Simulation summary

V2MnAg2SrO8 in C2/c was studied in r2SCAN+U, where its ΔHf equals -2.12 eV per atom.